| formula | space group | system | theory | result |
|---|---|---|---|---|
| ZnWN₂ | #194 | - | r2SCAN+rVV10 | volume 9.8 Å³ per atom |
| KHg₂ | #74 | - | r2SCAN meta-GGA | phonon-limited resistivity at 300 K 56.7 μΩ cm |
| CaGeB | P-6m2 | - | r2SCAN meta-GGA | density 4.13 g/cm³; energy above competing phases 269 meV/atom; cohesive energy 4.40 eV/atom; states at Fermi level 0.28 per eV per atom |
| Lu₂RhIr | #225 | - | r2SCAN meta-GGA | formation energy -1.04 eV per atom |
| YAg₃(CN)₆ | #166 | - | r2SCAN meta-GGA | density 2.34 g/cm³; energy above competing phases 432 meV/atom; cohesive energy 5.34 eV/atom |
| Mg₃Ga₄S₉ | #164 | - | r2SCAN+rVV10 | magnetic moment 0.00 μB per atom |
| GaSbO₄ | #109 | - | HSE06 hybrid DFT | calculated least direct gap 2.91 eV |
| Ca2HfTiO6 | P21/c | - | r2SCAN meta-GGA | static dielectric constant 49.9 |
| TlTcO4 | I41/a | - | DD-r2SCANH with spin-orbit coupling | calculated band gap 3.53 eV |
| LuZrO₃I | #12 | - | r2SCAN, of the electrons alone, at long wavelengths | refractive index 2.127; birefringence 0.063 |
| MgGa | #51 | - | r2SCAN, from the optical spectrum | plasma energy of the free electrons 7.34 eV |
| ZnInAlS₃ | #160 | - | r2SCAN meta-GGA | calculated least direct gap 1.76 eV |
| Li2ZnSi3 | P3m1 | - | r2SCAN meta-GGA | formation energy -0.14 eV per atom |
| LuBi₂O₄I | #123 | - | DD-r2SCANH with spin-orbit coupling | calculated band gap 2.35 eV |
| CHAsO | #36 | - | optB86b-vdW | magnetic moment 0.00 μB per atom |
| Sm₃Ga₅SiO₁₄ | #143 | element: Sm | r2SCAN, harmonic | root-mean-square displacement of Sm along one axis at 298 K by r2SCAN 0.076 Å |